Simulation summary

| formula | system | functional | remark | log10 of the forward rate coefficient in s⁻¹ at 200 °C | log10 of the forward rate coefficient in s⁻¹ at 300 °C | log10 of the forward rate coefficient in s⁻¹ at 400 °C | log₁₀(k_−1/s⁻¹), reverse step, per site with θ = 1 for each reacting adsorbate, T = 300 °C |
|---|---|---|---|---|---|---|---|
| IrO(Me-amd)* → Ir(Me-amd)* + O* on Ir(111) | Me-amd: N,N'-dimethylacetamidinate | harmonic transition-state theory on r2SCAN+rVV10//rev-vdW-DF2 | the same calculation in rev-vdW-DF2 missed its lab check on barriers; the barrier may be far too high, as the path may not begin at the reactant's lowest pose | 1.8 | 4.0 | 5.6 | 5.4 |